DFT results

[r2SCAN meta-GGA] Al1 N3 Sc4 (Cmcm, No. 63) (remark: the magnetic order is undecided): largest atomic moment = 0.08 μB, magnetisation = 0.05 T, size of the spin polarisation at Fermi level = 19 %
[r2SCAN meta-GGA] Li1 Pd4 (I4/m, No. 87): largest atomic moment = 0.26 μB, magnetisation = 0.16 T, size of the spin polarisation at Fermi level = 43 %, lead of parallel spins over the best other order = 5 meV per magnetic atom
[r2SCAN+U] Co1 O3 V1 (P-1, No. 2): largest atomic moment = 2.53 μB, magnetisation = 0.00 T, lead of parallel spins over the best other order = -24 meV per magnetic atom
[r2SCAN meta-GGA] Ce3 Nb2 Si3 (P63/mcm, No. 193) (remark: the magnetic order is undecided): largest atomic moment = 0.51 μB, magnetisation = 0.14 T, size of the spin polarisation at Fermi level = 47 %, lead of parallel spins over the best other order = 0.1 meV per magnetic atom
[r2SCAN meta-GGA] As1 Ni3 (Cmcm, No. 63) (remark: the magnetic order is undecided): largest atomic moment = 0.18 μB, magnetisation = 0.06 T, size of the spin polarisation at Fermi level = 8 %, lead of parallel spins over the best other order = 1 meV per magnetic atom
[r2SCAN meta-GGA] B3 Cr2 (Cmcm, No. 63): largest atomic moment = 1.70 μB, magnetisation = 0.00 T, size of the spin polarisation at Fermi level = 0.00 %
[r2SCAN meta-GGA] O14 Rh1 Ru3 Tl4 (Pmma, No. 51) (remark: the magnetic order is undecided): largest atomic moment = 1.22 μB, magnetisation = 0.00 T, size of the spin polarisation at Fermi level = 0.00 %, lead of parallel spins over the best other order = -11 meV per magnetic atom
[r2SCAN meta-GGA] Fe4 Ni1 Sn4 (C2/m, No. 12): largest atomic moment = 2.85 μB, magnetisation = 0.81 T, size of the spin polarisation at Fermi level = 25 %
[HSE06 hybrid DFT] Ga1 Gd7 Nb1 O32 V7 (Cm, No. 8) (remark: the magnetic order is undecided): largest atomic moment = 6.88 μB, magnetisation = 0.13 T, lead of parallel spins over the best other order = -1 meV per magnetic atom
[r2SCAN meta-GGA] CrB-type LaGa (Cmcm): largest atomic moment = 0.03 μB, magnetisation = 0.02 T, size of the spin polarisation at Fermi level = 42 %
[r2SCAN meta-GGA] Co1 Pd1 Pt1 (R3m, No. 160): largest atomic moment = 2.27 μB, magnetisation = 0.77 T, size of the spin polarisation at Fermi level = 63 %, lead of parallel spins over the best other order = 7.3 meV per magnetic atom
[r2SCAN+rVV10] V3Te2Br4 (P-3m1): largest atomic moment = 2.52 μB, magnetisation = 0.00 T, size of the spin polarisation at Fermi level = 0.00 %, lead of parallel spins over the best other order = -27 meV per magnetic atom
[r2SCAN meta-GGA] K1 Pa1 S4 Sc2 (R-3m, No. 166): largest atomic moment = 0.56 μB, magnetisation = 0.00 T, size of the spin polarisation at Fermi level = 0.00 %, lead of parallel spins over the best other order = -11 meV per magnetic atom
[r2SCAN meta-GGA] Dy3 Gd1 Ni4 (Pm, No. 6) (remark: 4f moments left out; the magnetic order is undecided): largest atomic moment = 7.11 μB, magnetisation = 0.55 T, size of the spin polarisation at Fermi level = 8 %, lead of parallel spins over the best other order = 1 meV per magnetic atom
[r2SCAN meta-GGA] Er4 N4 W1 (I4/m, No. 87) (remark: 4f moments left out; the magnetic order is undecided): largest atomic moment = 0.43 μB, magnetisation = 0.00 T, size of the spin polarisation at Fermi level = 0.00 %, lead of parallel spins over the best other order = -3 meV per magnetic atom
[r2SCAN meta-GGA] Cu2 Mn1 N2 Sr1 (P4/nmm, No. 129): largest atomic moment = 2.51 μB, magnetisation = 0.00 T, size of the spin polarisation at Fermi level = 0.00 %, lead of parallel spins over the best other order = -26 meV per magnetic atom
[r2SCAN meta-GGA] Al10 Fe4 Ni5 (R-3m, No. 166): largest atomic moment = 0.94 μB, magnetisation = 0.00 T, size of the spin polarisation at Fermi level = 0.00 %, lead of parallel spins over the best other order = -144 meV per magnetic atom
[r2SCAN+U] KNiMnSbO6 (P6322) (remark: the magnetic order is undecided): largest atomic moment = 2.72 μB, magnetisation = 0.00 T, lead of parallel spins over the best other order = -16 meV per magnetic atom
[r2SCAN+U] O7 Tm2 V2 (P21, No. 4) (remark: 4f moments left out; the magnetic order is undecided): largest atomic moment = 0.79 μB, magnetisation = 0.10 T, lead of parallel spins over the best other order = -9 meV per magnetic atom
[r2SCAN meta-GGA] Fe1 Sc1 (Pm-3m, No. 221): largest atomic moment = 2.69 μB, magnetisation = 0.51 T, size of the spin polarisation at Fermi level = 64 %
[r2SCAN meta-GGA] Ir1 Ni9 Sc2 (P-6m2, No. 187): largest atomic moment = 0.55 μB, magnetisation = 0.32 T, size of the spin polarisation at Fermi level = 49 %, lead of parallel spins over the best other order = 15 meV per magnetic atom
[r2SCAN+U+rVV10] Ni2 O14 Re2 Te1 Ti1 (P-31c, No. 163): largest atomic moment = 1.72 μB, magnetisation = 0.00 T, lead of parallel spins over the best other order = -1 meV per magnetic atom
[r2SCAN meta-GGA] Ba3 O1 (C2221, No. 20) (remark: the magnetic order is undecided): largest atomic moment = 0.03 μB, magnetisation = 0.01 T, size of the spin polarisation at Fermi level = 15 %
[r2SCAN+U] Cu16 O24 Sn1 Sr7 (Pmm2, No. 25): largest atomic moment = 0.59 μB, magnetisation = 0.00 T
[r2SCAN meta-GGA] Al2 Co3 O8 (R-3m, No. 166): largest atomic moment = 0.21 μB, magnetisation = 0.10 T, size of the spin polarisation at Fermi level = 100 %, lead of parallel spins over the best other order = 4 meV per magnetic atom
[r2SCAN meta-GGA] Al1 Fe1 Ni4 (P4/mmm, No. 123): largest atomic moment = 3.03 μB, magnetisation = 0.79 T, size of the spin polarisation at Fermi level = 57 %, lead of parallel spins over the best other order = 11 meV per magnetic atom
[r2SCAN meta-GGA] Cr3 Nb9 S16 (P-3m1, No. 164) (remark: the magnetic order is undecided): largest atomic moment = 3.33 μB, magnetisation = 0.05 T, size of the spin polarisation at Fermi level = 6 %
[r2SCAN meta-GGA] Ga4NbO8 (C2/m): largest atomic moment = 0.26 μB, magnetisation = 0.00 T, lead of parallel spins over the best other order = -22 meV per magnetic atom
[r2SCAN meta-GGA] Cr1 Rh1 Te2 (P-3m1, No. 164): largest atomic moment = 3.73 μB, magnetisation = 0.00 T, size of the spin polarisation at Fermi level = 0.00 %, lead of parallel spins over the best other order = -13 meV per magnetic atom
[r2SCAN+U+rVV10] As1 Ge1 Ni2 O7 Rb1 (R-3, No. 148): largest atomic moment = 1.72 μB, magnetisation = 0.00 T, lead of parallel spins over the best other order = -2 meV per magnetic atom
[r2SCAN meta-GGA] As1 Ge5 V3 (C2, No. 5) (remark: the magnetic order is undecided): largest atomic moment = 0.74 μB, magnetisation = 0.17 T, size of the spin polarisation at Fermi level = 37 %, lead of parallel spins over the best other order = 0.0 meV per magnetic atom
[r2SCAN meta-GGA] Cr2 Ir1 Pt1 (Cmcm, No. 63): largest atomic moment = 2.74 μB, magnetisation = 0.00 T, size of the spin polarisation at Fermi level = 0.00 %, lead of parallel spins over the best other order = -381 meV per magnetic atom